{"formula": "gaseous TaCl3(OMe)⁺", "case": "singlet, cation of: trichloro(methoxo)tantalum", "xc": "ωB97X-D3(BJ)", "center-to-ligand Ta-Cl separation [Å]": 2.223, "internuclear separation R(Ta–O) [Å]": 1.783, "θ_Cl-Ta-Cl [deg]": 110, "Cl–Ta–O angle [deg]": 109}
{"formula": "Mo2N (fcc metal with ordered N in half of its octahedral holes)(001) / bcc W(110) junction", "case": "bottom-to-top order, 3:8 surface-cell match, maximum strain 2.7%, 8° twist between close-packed rows of successive crystals", "xc": "LAK + Landauer transport", "remark": "the same calculation in r2SCAN missed its lab check on sharp joins of pure metals; an idealized interface; may not be converged", "RA product [fΩ m²]": 2.63, "average electron reflection probability R from the lower Mo2N side [%]": 68.1, "average electron reflection coefficient, incident from the top W [%]": 65.0, "Landauer conductance per unit area [×10¹⁵ S/m²]": 0.2527}
{"formula": "bare Pt(111)", "case": "bis(ethylbenzene)molybdenum adsorbed, 1.07 nm² cell", "xc": "RPBE//r2SCAN+rVV10", "remark": "not checked against measurements; a structure isn't fully relaxed; crowded by its periodic images; its electronic state is in doubt; the adsorbed molecule has a nearly broken bond", "molecular E_ads, negative for exothermic adsorption [eV]": 0.65}
{"formula": "gas-phase ion-pair formation e⁻ + MoO(OMe) → Mo(OMe)⁺ + O⁻ + e⁻", "xc": "B2GP-PLYP-D3(BJ)//ωB97X-D3(BJ)", "remark": "not checked against measurements", "thermodynamic threshold (T = 0 K) [eV]": 12.61}
{"formula": "low-density amorphous InGaZnO4 (5.24 g/cm³)", "case": "O atom (bonded to 2 Ga and 1 Zn; 2.95 Å from the defect) at an O vacancy holding one H (charge +1; as H on metal; the missing O was bonded to 2 Ga and 1 Zn; nearest metals Ga at 1.8 Å, Zn at 2.0 Å, Ga at 2.7 Å, Zn at 3.1 Å and Zn at 3.6 Å)", "xc": "r2SCAN meta-GGA", "remark": "such values missed their lab check; a learned potential made the glass", "¹⁷O NMR quadrupolar coupling parameter C_Q [MHz]": -5.22, "η_Q": 0.73}
{"formula": "reaction Hhfac* → hfac* + H* on Ir(111)", "case": "Hhfac: hexafluoroacetylacetone (enol), hfac: hexafluoroacetylacetonate", "xc": "rev-vdW-DF2", "remark": "this method missed its lab check", "activation barrier relative to the adsorbed reactant [eV]": 0.70, "E_TS relative to the gas-phase reactant [eV]": -1.02}
{"formula": "single P-for-Sc substitution 2.6 Å under the mixed Al–Sc termination of Al3Sc(111)", "case": "P moves off-site on relaxation", "xc": "r2SCAN+rVV10 on rescaled rev-vdW-DF2 geometries", "remark": "the same calculation in rev-vdW-DF2 missed its lab check on pure metals", "substitution energy of P for Sc (P referenced to gas-phase PH3 minus 3/2 H2, Sc to solid Sc) [eV]": 2.28, "solute segregation energy (zero at the corresponding site 4.9 Å deep, negative where this site is more stable) [eV]": -0.62}
{"formula": "additional Rh atom in carbon-doped oxide (SiCOH) with one methyl per Si atom", "case": "ε_F = E_g/2, referenced to the VBM", "xc": "DD-PBE0 on r2SCAN geometries", "remark": "not checked against measurements; the glass is a bond-switching model; this method may prefer other sites", "preferred charge state [e]": 1}
{"formula": "a-SiO2 with 4.1 surface OH sites per nm²", "case": "band of the Si-H stretch of SiH2 bonded to two O (2 modes per cell) at the reacting site after the step O-H* + O-SiH3* → (O)2SiH2* + H2 (earlier: SiH3(NiPr2) binds at O-H and loses NiPr2 as HNiPr2), cell area 1.5 nm²", "xc": "r2SCAN+rVV10", "remark": "such values missed their lab check in r2SCAN+rVV10; one small patch, and a learned potential made the glass; the product may have lower forms", "harmonic band position averaged over modes with intensities as weights [cm^-1]": 2290, "Morse estimate of the anharmonic vibrational wave number [cm^-1]": 2218, "harmonic wavenumber after deuteration (H → D) [cm^-1]": 1647}
{"formula": "gaseous SiH2(OMe2)⁺", "case": "doublet, cation of: (dimethyl ether)dihydridosilicon", "xc": "ωB97X-D3(BJ)", "center-to-ligand Si-H separation [Å]": 1.478, "internuclear separation R(Si–O) [Å]": 1.784, "θ_H-Si-H [deg]": 116, "H–Si–O angle [deg]": 101}
{"formula": "aqueous-phase ligand exchange between [ZrF(OH)3(H2O)2] and HF yielding [ZrF2(OH)2(H2O)2] + H2O", "xc": "r2SCAN-D4/SMD//B3LYP-D4 with 12 explicit outer waters", "remark": "not checked against measurements, and ωB97M-V/SMD's mean absolute error on binding constants is 1.8 log units", "log K at 25 °C": 7.5}
{"formula": "HfF4(100)", "case": "reaction Hf* + CH3CN(g) → Hf(CH3CN)* at a top Hf atom (originally bonded to 6 F), 1.52 nm² surface cell", "xc": "rev-vdW-DF2//r2SCAN+rVV10", "remark": "not checked against measurements", "energy of reaction for ligand uptake [eV]": -1.49}
{"formula": "beta-Ga2O3", "sg": "C2/m", "case": "F on O's site next to a vacancy of O, charge +1, on the O site with 3 Ga at 1.84 to 1.94 Å, atom: F with 3 Ga at 2.05 to 2.12 Å and 1 O at 2.62 Å, part of the defect", "xc": "r2SCAN ΔSCF", "remark": "such values missed their lab check, which had only other elements", "F 1s core-level binding energy shift relative to substitutional F on the O site in charge state +1 [eV]": -0.56, "initial-state contribution to the F 1s core-level shift relative to substitutional F on the O site in charge state +1 [eV]": -0.41, "core-hole screening contribution to the F 1s binding-energy shift with respect to substitutional F_O with charge +1 [eV]": -0.15}
{"formula": "ZnO (P63mc) with Zr on 6.25% of the Zn sites (2.6×10²¹ cm⁻³)", "case": "periodic array of neutral dopants, at the undoped r2SCAN lattice, no spin-orbit coupling", "xc": "LAK on r2SCAN geometries", "remark": "the same calculation in HSE06 missed its lab check", "calculated doping-induced band gap change between the host-like band edges [eV]": -0.128}
{"formula": "amorphous ZrF4 model", "case": "reaction Zr* + 4 F* + CH4(g) → Zr vacancy + ZrF3(CH3)(g) + HF(g) at a top Zr atom (originally bonded to 6 F), 1.39 nm² surface cell", "xc": "rev-vdW-DF2//r2SCAN+rVV10", "remark": "r2SCAN+rVV10 missed its lab check on which materials etch; one site of one small amorphous model", "overall reaction energy per atom removed [eV]": 4.72}
{"formula": "aqueous conversion of [CuBr(H2O)3] (tetrahedral, singlet) to [CuBr(H2O)2] (T-shaped, singlet)", "case": "water in the balanced reaction taken as liquid", "xc": "ωB97M-V/SMD//B3LYP-D4 with 12 explicit outer waters and a learned potential's vibrations", "remark": "not checked against measurements; unsure by about 10 kJ/mol", "ΔG° at 25 °C [kJ mol⁻¹]": 2.0}
{"formula": "F_O defect in a-In-Ga-Zn-O with a cation ratio of In:Ga:Zn = 1:3:2", "case": "O site, defect-free cell: d(O–Ga) = 1.84, 2.01 Å, d(O–Zn) = 1.98, 2.16 Å", "xc": "HSE06 (relaxed in HSE06)", "remark": "a learned potential made the glass; not checked against measurements; one site in one model", "energy of reaction of ½F2 with the oxygen vacancy of charge 0 to give a filled site of charge +1 (Fermi level at the bottom of the conduction band, negative if energetically favourable) [eV]": -3.76, "energy of reaction of ½F2 with the oxygen vacancy of charge +2 to give a filled site of charge +1 (Fermi level at the bottom of the conduction band, negative if energetically favourable) [eV]": -3.98}
{"formula": "substrate-free HfO2 film with a thickness of 8 cation layers, cut parallel to the (011) plane of the polar Pca21 crystal", "case": "c-axis polarization, 4 H2O added to each side of the slab, in-plane cell area 37 Å²", "xc": "LDA on r2SCAN+rVV10 geometries", "remark": "not checked against measurements; includes the effect of the field from its faces' net charge", "surface excess energy per unit area relative to the parent crystal and gaseous H2O at 0 K, averaged over both sides [J/m2]": -0.836, "energy with respect to the bulk monoclinic (P21/c) phase and isolated H2O at 0 K [meV per cation]": -193.8}
{"formula": "α-Al2O3", "sg": "No. 167", "case": "H interstitial, q = -1, defect density 1×10²⁰ cm⁻³, without phonon-carrier scattering, orientational average", "xc": "HSE06 (partly with r2SCAN force constants) + T-matrix and Boltzmann transport", "remark": "the same calculation in r2SCAN missed its lab check on dopants that give free carriers; the defect's scattering is probably a little low", "k_L (T = 300 K, boundary scattering length 20 nm) [W m⁻¹ K⁻¹]": 11.2, "k_L (T = 300 K, boundary scattering length 100 nm) [W m⁻¹ K⁻¹]": 18.3, "k_L (T = 300 K, boundary scattering length 1000 nm) [W m⁻¹ K⁻¹]": 27.0}
{"formula": "gaseous WCp2", "case": "name: bis(cyclopentadienyl)tungsten", "xc": "ωB97M-V without VV10//ωB97X-D3(BJ)", "dipole moment [D]": 0.29}
{"formula": "free-standing wurtzite (P6_3mc) ZnO(11-20) slab with 10 cation layers", "case": "pristine surfaces, ε_biaxial = +2%", "xc": "r2SCAN on r2SCAN+rVV10 geometries", "remark": "not checked against measurements", "surface energy σ (mean of both faces, relative to the equally strained crystal) [J/m2]": 1.09, "energy relative to the bulk wurtzite (P63mc) phase without strain [meV per cation]": 214.4, "energy of the equally strained crystal that it was cut from relative to the bulk wurtzite (P63mc) phase without strain [meV per cation]": 8.4, "abs. face-to-face vacuum-level offset [eV]": 0.01}
{"formula": "bare W(110)", "case": "C atom (bonded to 3 H and O) of intact adsorbed MeOH, coverage 0.88 per nm²", "xc": "r2SCAN ΔSCF on r2SCAN+rVV10 geometries", "remark": "its lab check passed, but had no case like this", "binding energy E_b of the carbon 1s level with respect to the Fermi energy after calibration to one experimental line [eV]": 286.58}
{"formula": "initially bare Si(100), with buckled dimers (p(2×2)), after adsorbing 13.5 H per nm²", "case": "reaction 1/2 H2(g) → H(surface), 1.18 nm² cell", "xc": "RPBE//r2SCAN+rVV10", "remark": "r2SCAN+rVV10 missed its lab check on metals; a rebuilt layer, which a real surface needn't reach", "coverage-averaged reaction energy, 0 → this coverage [eV]": -0.40, "mean energy of reaction for raising the coverage from 10.2 per nm² to this value [eV]": 0.12}
{"formula": "additional germanium atom in the amorphous InGaZnO4 matrix", "case": "q = +4, cell-to-cell mean", "xc": "DD-PBE0 on r2SCAN geometries", "remark": "not checked against measurements; a learned potential made the glass; a saddle is unconfirmed; a lower path may be missing", "barrier to diffuse 10 Å from its lowest-energy site [eV]": 5.36}